Computed values

AgRuY₂C (space group P4/mmm) by GAM -> DOS near EF (about ±0.4 eV) 0.511 states/eV per atom
La2PtPd3Al4 (space group P-4m2), Ga substituting for Al (site 2 of 3), 1 in 16 by r²SCAN-L -> DOS near EF (about ±0.4 eV) 0.719 states/eV per atom